Computed values

rev-vdW-DF2 predicts that the monoclinic MgO6Si2Sn(001) surface in C2/c (10.3 Å thick film) has an ionization energy of 5.89 eV. PET-OMat-S (machine-learned potential) predicts that Hf4Co2CuRh in P4/mmm has a cell volume per atom of 16.4 Å3/atom. LDA gives a Cu dopant on a Zn site in tetragonal Au3TiZn2 in P4/mmm (1 in every 8 substituted) (remark: doubtful: it includes the strain energy of another functional's geometry) a substitutional energy of 0.36 eV. r²SCAN predicts that a Ta dopant on a Ti site in tetragonal dizinc titanate (1 in every 4 substituted) has a cell parameter a of 6.033 angstrom, a unit-cell edge length c of 8.448 angstrom, a ⟨d⟩ from the doped site to its 6 NNs of 1.991 angstrom and a relative change in mean atomic volume of 1.941 %. r²SCAN predicts that the (100) surface of Au3AgIn5 in I-4m2 (4.6 Å film) has an average nearest-neighbor distance of 2.777 angstrom, a film thickness (nucleus to nucleus) of 3.340 angstrom and a minimum atomic pair distance r_min of 2.742 angstrom. GGA-PBEsol predicts that the monoclinic EuKO3Pd(100) surface in C2/m (18.9 Å thick film) has an average nearest-neighbor distance of 2.157 angstrom, a film thickness (nucleus to nucleus) of 16.68 angstrom and a minimum atomic pair distance r_min of 1.959 angstrom. HSE predicts that triclinic B2Ba2CaS4Se2 in P-1 has a cell volume per atom of 25.5 Å3/atom. GGA-PBEsol gives rhombohedral Co3RuTa2 in R-3m a formation energy from the elements of -0.21 eV per atom.